Calculated properties

compound; system; method; remark; result
bare RuAl(110) surface; ordered monolayer of the sulfonic acid C4H10O3S (R-SO3H → RSO3* + ½ H2, R = butyl), 1-molecule cell, 3.99 molecules/nm²; optB88-vdW on rev-vdW-DF2 geometries; "not checked against measurements; r2SCAN+rVV10's magnetism here may be an artefact"; reaction energy per molecule (from the uncoated surface and the gas, negative if favourable) -2.12 eV
pristine (111) facet of Ni; ordered monolayer of the thiol C11H25NS (R-SH → RS* + ½ H2, R = 11-aminoundecyl), 1-molecule cell, 4.81 molecules/nm²; rev-vdW-DF2; not checked against measurements; "reaction energy per molecule (from the uncoated surface and the gas, negative if favourable) -2.58 eV; reaction energy per area (from the uncoated surface and the gas, negative if favourable) -12.4 eV/nm²; work function of the uncoated surface 5.36 eV"
pristine (111) facet of Au; ordered monolayer of the amine C12H27N (R-NH2 → RNH2*, R = dodecyl), 1-molecule cell, 4.58 molecules/nm²; BEEF-vdW on rev-vdW-DF2 geometries; "not checked against measurements; without the herringbone reconstruction"; "reaction energy per molecule (from the uncoated surface and the gas, negative if favourable) -0.95 eV; work function of the uncoated surface 5.34 eV"
pristine (110) facet of Ta; ordered monolayer of the phosphonic acid C10H6F17O3P (R-PO(OH)2 → RPO3* + H2, R = 1H,1H,2H,2H-perfluorodecyl), 1-molecule cell, 3.26 molecules/nm²; r2SCAN+rVV10 on rev-vdW-DF2 geometries; not checked against measurements; "reaction energy per molecule (from the uncoated surface and the gas, negative if favourable) -5.35 eV; work function of the uncoated surface 4.99 eV"
bare tetragonal SrTiO3(001), TiO2-ended; ordered monolayer of the sulfonic acid C4H10O3S (R-SO3H → RSO3* + H*, R = butyl, H* on a surface anion), 1-molecule cell, 3.3 molecules/nm²; optB88-vdW on rev-vdW-DF2 geometries; not checked against measurements; reaction energy per molecule (from the uncoated surface and the gas, negative if favourable) -3.29 eV
pristine (110) facet of Cu; ordered monolayer of the thiol C18H38S (R-SH → RS* + ½ H2, R = octadecyl), 1-molecule cell, 5.58 molecules/nm²; rev-vdW-DF2; "not checked against measurements; without the metal adatoms that real thiolates bind; a thicker slab binds a little more weakly"; "reaction energy per molecule (from the uncoated surface and the gas, negative if favourable) -2.83 eV; reaction energy per area (from the uncoated surface and the gas, negative if favourable) -15.8 eV/nm²"
bare AlN(10-10) surface; ordered monolayer of the carboxylic acid C3H6O2 (R-COOH → RCOO* + H*, R = ethyl, H* on a surface anion), 1-molecule cell, 3.24 molecules/nm²; optB88-vdW on rev-vdW-DF2 geometries; not checked against measurements; reaction energy per molecule (from the uncoated surface and the gas, negative if favourable) -4.84 eV
pristine m-ZrO2(001); ordered monolayer of the carboxylic acid C5H10O2 (R-COOH → RCOO* + H*, R = butyl, H* on a surface anion), 2-molecule cell, 2.48 molecules/nm²; rev-vdW-DF2; "not checked against measurements; the surface may rebuild to a lower form; includes a rearrangement of the surface"; "reaction energy per molecule (from the uncoated surface and the gas, negative if favourable) -2.70 eV; reaction energy per area (from the uncoated surface and the gas, negative if favourable) -6.7 eV/nm²"
bare Rh(111); ordered monolayer of the carboxylic acid C8H8O2 (R-COOH → RCOO* + ½ H2, R = benzyl), 3.22 molecules per nm², 1 per cell; BEEF-vdW on rev-vdW-DF2 geometries; not checked against measurements; "reaction energy per molecule (from the uncoated surface and the gas, negative if favourable) -0.84 eV; work function of the uncoated surface 5.37 eV"
pristine (111) facet of Pt; ordered monolayer of the carboxylic acid C5H10O2 (R-COOH → RCOO* + ½ H2, R = butyl), 1-molecule cell, 5 molecules/nm²; rev-vdW-DF2; not checked against measurements; "reaction energy per molecule (from the uncoated surface and the gas, negative if favourable) -0.52 eV; reaction energy per area (from the uncoated surface and the gas, negative if favourable) -2.6 eV/nm²; work function of the uncoated surface 5.99 eV"
clean alpha-Al2O3 (1-102); ordered monolayer of the alcohol C12H26O (R-OH → RO* + H*, R = dodecyl, H* on a surface anion), 1-molecule cell, 4.11 molecules/nm²; optB88-vdW on rev-vdW-DF2 geometries; not checked against measurements; reaction energy per molecule (from the uncoated surface and the gas, negative if favourable) -3.25 eV
bare Re(0001); ordered monolayer of the phosphonic acid C8H19O3P (R-PO(OH)2 → RPO3H* + ½ H2, R = octyl), 5.08 molecules per nm², 1 per cell; optB88-vdW on rev-vdW-DF2 geometries; not checked against measurements; reaction energy per molecule (from the uncoated surface and the gas, negative if favourable) -3.23 eV
bare GaN(10-10) surface; ordered monolayer of the carboxylic acid C12H25NO2 (R-COOH → RCOO* + H*, R = 11-aminoundecyl, H* on a surface anion), 2-molecule cell, 4.06 molecules/nm²; r2SCAN+rVV10 on rev-vdW-DF2 geometries; not checked against measurements; reaction energy per molecule (from the uncoated surface and the gas, negative if favourable) -4.26 eV
bare MgO(100); ordered monolayer of the phosphonic acid C12H27O3P (R-PO(OH)2 → RPO3H* + H*, R = dodecyl, H* on a surface anion), 3.79 molecules per nm², 1 per cell; rev-vdW-DF2; not checked against measurements; "reaction energy per molecule (from the uncoated surface and the gas, negative if favourable) -3.13 eV; reaction energy per area (from the uncoated surface and the gas, negative if favourable) -11.8 eV/nm²"
adsorbate-free rutile-type TiO2(110); ordered monolayer of the carboxylic acid C13H10O2 (R-COOH → RCOO* + H*, R = biphenyl-4-yl, H* on a surface anion), 2-molecule cell, 5.23 molecules/nm²; BEEF-vdW on rev-vdW-DF2 geometries; "not checked against measurements; sensitive to the slab's thickness; not every molecule is bonded to the surface; protons moved, so the layer isn't quite the equation's product"; reaction energy per molecule (from the uncoated surface and the gas, negative if favourable) -1.31 eV
bare Co(0001); ordered monolayer of the carboxylic acid C7HF5O2 (R-COOH → RCOO* + ½ H2, R = pentafluorophenyl), 2.72 molecules per nm², 1 per cell; optB88-vdW on rev-vdW-DF2 geometries; not checked against measurements; reaction energy per molecule (from the uncoated surface and the gas, negative if favourable) -1.48 eV
bare WC(0001), ending in W; ordered monolayer of the amine C4H11N (R-NH2 → RNH2*, R = butyl), 2-molecule cell, 5.47 molecules/nm²; BEEF-vdW on rev-vdW-DF2 geometries; not checked against measurements; "reaction energy per molecule (from the uncoated surface and the gas, negative if favourable) -0.89 eV; work function of the uncoated surface 5.10 eV"
pristine (110) facet of Nb; ordered monolayer of the thiol C12H26S (R-SH → RS* + ½ H2, R = dodecyl), 2-molecule cell, 5.21 molecules/nm²; optB88-vdW on rev-vdW-DF2 geometries; not checked against measurements; reaction energy per molecule (from the uncoated surface and the gas, negative if favourable) -3.84 eV
bare TiN(100) surface; ordered monolayer of the thiol C11H25NS (R-SH → RS* + ½ H2, R = 11-aminoundecyl), 1-molecule cell, 3.74 molecules/nm²; BEEF-vdW on rev-vdW-DF2 geometries; not checked against measurements; "reaction energy per molecule (from the uncoated surface and the gas, negative if favourable) -1.34 eV; work function of the uncoated surface 3.15 eV"
bare wurtzite ZnO(10-10); ordered monolayer of the thiol C11H24OS (R-SH → RS* + H*, R = 11-hydroxyundecyl, H* on a surface anion), 3.98 molecules per nm², 2 per cell; rev-vdW-DF2; not checked against measurements; "reaction energy per molecule (from the uncoated surface and the gas, negative if favourable) -2.76 eV; reaction energy per area (from the uncoated surface and the gas, negative if favourable) -11.0 eV/nm²"
pristine (111) facet of Al; ordered monolayer of the phosphonic acid C6H7O3P (R-PO(OH)2 → RPO3* + H2, R = phenyl), 2-molecule cell, 4.84 molecules/nm²; optB88-vdW on rev-vdW-DF2 geometries; "not checked against measurements; a thicker slab binds a little more weakly; the molecules pull a cation off the surface, and may etch it"; reaction energy per molecule (from the uncoated surface and the gas, negative if favourable) -4.80 eV
bare NiAl(110) surface; ordered monolayer of the thiol C6HF5S (R-SH → RS* + ½ H2, R = pentafluorophenyl), 1-molecule cell, 2.89 molecules/nm²; BEEF-vdW on rev-vdW-DF2 geometries; not checked against measurements; "reaction energy per molecule (from the uncoated surface and the gas, negative if favourable) -1.03 eV; work function of the uncoated surface 4.91 eV"
pristine (110) facet of W; ordered monolayer of C6H6O (R-OH → RO* + ½ H2, R = phenyl), 1-molecule cell, 3.54 molecules/nm²; r2SCAN+rVV10 on rev-vdW-DF2 geometries; not checked against measurements; "reaction energy per molecule (from the uncoated surface and the gas, negative if favourable) -2.01 eV; work function of the uncoated surface 5.01 eV"
bare Ir(111); ordered monolayer of the thiol C6HF5S (R-SH → RS* + ½ H2, R = pentafluorophenyl), 3.93 molecules per nm², 2 per cell; optB88-vdW on rev-vdW-DF2 geometries; "not checked against measurements; a thicker slab probably binds a little more strongly"; reaction energy per molecule (from the uncoated surface and the gas, negative if favourable) -1.84 eV
pristine (111) facet of Ag; ordered monolayer of the alcohol C10H5F17O (R-OH → RO* + ½ H2, R = 1H,1H,2H,2H-perfluorodecyl), 1-molecule cell, 2.78 molecules/nm²; BEEF-vdW on rev-vdW-DF2 geometries; not checked against measurements; "reaction energy per molecule (from the uncoated surface and the gas, negative if favourable) -0.40 eV; work function of the uncoated surface 4.65 eV"